Formula  Symmetry  Case  Functional  Remark  Result
Ni2Al3  P-3m1  randomly placed interstitial O atoms, 3.0 per 100 lattice sites, begun near sites of Ni, with those atoms pushed between the sites instead  GGA-PBEsol  not fully relaxed  typical distance from O to the nearest O 4.87 Å; typical distance from O to the nearest Ni 3.14 Å; typical distance from O to the nearest Al 1.85 Å; typical distance from Ni to the nearest Ni 2.69 Å; typical distance from Ni to the nearest Al 2.41 Å; typical distance from Al to the nearest Al 2.71 Å
ZnSe  -  In at the Zn position (In$_{\mathrm{Zn}}$), +1 charge state, 1 × 10²⁰ defects per cm³, at 300 K within the relaxation time approximation, excluding scattering by free carriers  PBEsol (partly with r2SCAN force constants) + T-matrix and Boltzmann transport  the same calculation in r2SCAN missed its lab check on dopants that give free carriers; the defect's scattering is probably a little low  phonon frequency (below which 50% of the heat is carried) 1.2 THz; phonon mean free path (below which 50% of the heat is carried) 180 nm